Simulation summary

ordered Na₁.₅Li₀.₅SbNbO₆ in R3 / MACE-MPA-0 (machine-learned potential) (remark: doubtful: the cell and its end members may not have kept one structure) / energy of mixing from Li2SbNbO6 and Na2SbNbO6 in the R3 structure 12.75 meV/atom